Simulation summary

Crystal & Symmetry & Case & Functional & Remark & Result & experiment \\
\hline
orthorhombic MgSiN2 & Pna21 & Zn substituting for Si, 1 in 8 & hybrid DFT (HSE06) & - & cell parameter a 5.363 Å; unit-cell parameter b 6.464 Å; lattice parameter c 5.003 Å; average bond length at the dopant site (4 nearest neighbors) 1.979 Å; change in average atomic volume 2.534 % & - \\
Sr$_{2}$YAgSe$_{4}$ & P2/m, monoclinic & neutral yttrium-site vacancy, 32-atom supercell & DFT (r2SCAN) & doubtful: the moment doesn't fit the electron count, so bands are partly filled on this k-mesh & calculated widest band gap in the vicinity of the Fermi level 1.300 eV; calculated electronic gap between occupied and empty levels 0.000 eV & - \\
Sn$_{2}$S$_{3}$Te & P3m1, trigonal & neutral sulfur-site vacancy (site 4 of 6), 48-atom supercell, elemental reference states & rev-vdW-DF2 & doubtful: it includes the strain energy of another functional's geometry & formation enthalpy 1.5 eV & - \\
Ga$_{2}$PAs & R-3m, rhombohedral & - & MS-B86bl & - & calculated band gap E$_{g}$ 0.7 eV & GaP0.5As0.5 (alloy, F-43m): band gap = 2.05 eV \\
Ag$_{2}$Sn$_{3}$Se$_{8}$(100) slab & C2/m, monoclinic & t$_{film}$ = 12.5 Å & DFT (LDA) & - & calculated band gap E$_{g}$ 0.0 eV & - \\
Ag$_{3}$GaAl$_{2}$(010) slab & Pmmn, orthorhombic & t$_{film}$ = 13.1 Å & DFT (r2SCAN) & - & surface energy γ 1.0 J/m² & - \\
Mg$_{2}$Cd$_{3}$Se$_{3}$Te$_{2}$ & Cm, monoclinic & neutral tellurium-site vacancy (next to 1 Cd and 3 Mg), 30-atom supercell & PBEsol0 & - & calculated widest band gap in the vicinity of the Fermi level 1.544 eV; calculated electronic gap between occupied and empty levels 1.544 eV & - \\
In7GaP4As4 & Pmm2 & neutral P interstitial, 32-atom cell & DFT (PBEsol) & doubtful & total spin magnetic moment of the cell 0.500 μB; maximum spin magnetic moment on a single atom 0.099 μB & - \\
ZrAuGa & P3m1, trigonal & neutral antisite gold on the zirconium sublattice, 54-atom supercell, elemental reference states & DFT (PBEsol) & - & formation enthalpy 2.4 eV & - \\
Ca2VO3 & C2/m & neutral Ca vacancy, 48-atom cell & MS-PBEl & - & total spin magnetic moment of the cell 0.089 μB; maximum spin magnetic moment on a single atom 2.459 μB & - \\
ZrAuGe$_{2}$ & P4/mmm, tetragonal & neutral zirconium-site vacancy, 32-atom supercell, elemental reference states & SG4 & doubtful: it includes the strain energy of another functional's geometry & formation enthalpy 2.8 eV & - \\
GaAl3B2As6 & P3m1 & Te substituting for As (site 6 of 6), 1 in 18 & AM05 & doubtful: it includes the strain energy of another functional's geometry & substitutional energy 1.6 eV & - \\